Simulation summary

formula, system, theory, length of the defect's C-C bond [Å], shortest P–C bond length at the defect [Å]
4H-SiC, "carbon–phosphorus complex (C_i–P_Si), 4H host, defect with charge 0 and Cs point-group symmetry", PBEsol at r²SCAN's lattice, 1.402, 1.675